| Compound | Symmetry | Method | Remark | Result |
|---|---|---|---|---|
| gadolinium oxide (110) (Ia-3)/cesium hexafluorogermanate (110) (Fm-3m) | - | r²SCAN+rVV10 with HSE06 band edges | 4f levels left out | VBO (Gd2O3 − Cs2GeF6) 4.59 eV; CBO (Gd2O3 − Cs2GeF6) 1.19 eV |
| monoclinic Pb2O3(2 0 -1) surface | P21/c | r²SCAN | - | surface energy 0.51 J/m2 |
| ruthenium diboride (001) (Pmmn)/tungsten carbide (10-10) (P-6m2), coincidence cell 3 | - | r²SCAN+rVV10 | - | interface separation energy 4.01 J/m2; shortest nearest-neighbor distance across the interface 1.98 Å; contact potential difference -1.80 eV |
| SrZn2P2(0001) (P-3m1)/calcium oxide (100) (Fm-3m) | - | r²SCAN+rVV10 with HSE06 band edges | - | VBO (SrZn2P2 − CaO) 2.36 eV; CBO (SrZn2P2 − CaO) -1.51 eV |
| film of gold(111) on yttrium orthosilicate (001) | - | r²SCAN+rVV10 | - | interlayer distance at the interface 2.41 Å |
| calcium selenide (100) (Fm-3m)/gallium telluride (20-1) (C2/m) | - | r²SCAN+rVV10 | - | interface separation energy 0.225 J/m2; shortest nearest-neighbor distance across the interface 3.48 Å; interface dipole potential step ΔV -0.118 eV |
| amorphous Ge2Sc2O7 on 4H-SiC | - | r²SCAN with hybrid band edges | a learned potential made the glass; this method failed a lab check: barrier for electrons | conduction-edge offset (barrier for electrons) 0.291 eV |
| silicon nitride (10-10) (P63/m)/lanthanum ferrite (001) (Pnma), coincidence cell 2 | - | r²SCAN+rVV10 with HSE06 band edges | - | VBO (Si3N4 − LaFeO3) 1.16 eV; CBO (Si3N4 − LaFeO3) 3.29 eV |
| P63/mmc Ta4AlC3(0001) on Pbam Bi2Al4O9(100) | - | r²SCAN+rVV10 | - | shortest nearest-neighbor distance across the interface 2.71 Å; interface dipole potential step ΔV 0.743 eV |
| tetragonal Ir2EuAs2 | P4/nmm | r²SCAN | - | net magnetization 0.00 μB per atom |
| P-4m2 Si3Ge(110) [diamond structure (100)] on P63/mmc WSe2(0001), fit 2 | - | r²SCAN+rVV10 | - | interface separation energy 0.336 J/m2; shortest nearest-neighbor distance across the interface 2.65 Å; interface dipole potential step ΔV 0.614 eV |
| P21/c SrBiO3(011) on Cmcm InVO4(011) | - | r²SCAN+rVV10 | - | interface separation energy 1.06 J/m2; shortest nearest-neighbor distance across the interface 2.11 Å; interface dipole potential step ΔV -2.69 eV |